Simulation summary

DFT-LDA predicts that a sheet of Al2Se5 [C2/m] (4 layers) has an electron affinity of 4.21 eV.
GGA-PBEsol predicts that the (11-20) facet of FrKCl2 [R-3m] (4.7 Å film) has an electron affinity of 1.40 eV.
GGA-PBEsol predicts that the (010) surface of TlCNS [Pbcm] (13.3 Å film) has an electron affinity of 3.84 eV.
r2SCAN meta-GGA gives the (100) facet of Sr2MnO3Cl [P4/nmm] (3.9 Å film) an electron affinity of 3.97 eV.
MVS predicts that a sheet of ordered ReS0.5Se0.5Te has an electron affinity of 4.25 eV.
r2SCAN meta-GGA predicts that the (100) surface of RbMgAgTe2 [I-4m2] (9.0 Å film) has an electron affinity of 2.50 eV.
HSE06+D3 gives a sheet of TaMoReSe6 [Cm] (3 layers) (remark: doubtful) an electron affinity of 4.06 eV.
HSE06 hybrid DFT predicts that the (100) facet of ordered Cd0.5Hg0.5S [P-4m2] (6.2 Å film) has an electron affinity of 4.13 eV.
SOGGA gives the (11-20) facet of Pb4SnSeTe4 [R-3m] (9.0 Å film) an electron affinity of 3.81 eV.
DFT-LDA gives a sheet of AuPS2 [Pm] (1 layer) (remark: doubtful) an electron affinity of 4.09 eV.
r2SCAN meta-GGA predicts that the (001) facet of Ca2RhF8 [C2/m] (12.7 Å film) has an electron affinity of 6.28 eV.
GGA-PBEsol predicts that the (001) facet of MgFeF4 [C2/c] (7.1 Å film) has an electron affinity of 4.43 eV.
WC predicts that the (100) surface of AgSbS2 [P4mm] (11.0 Å film) has an electron affinity of 4.11 eV.
HSE06 hybrid DFT gives the (100) facet of ordered ZnS0.6Se0.4 [Imm2] (7.7 Å film) an electron affinity of 3.22 eV.
HSE06 hybrid DFT gives the (11-20) facet of Rb2KAs [P63/mmc] (14.6 Å film) an electron affinity of 2.36 eV.
GGA-PBEsol predicts that the (100) facet of SrAuP [Immm] (4.3 Å film) has an electron affinity of 3.23 eV.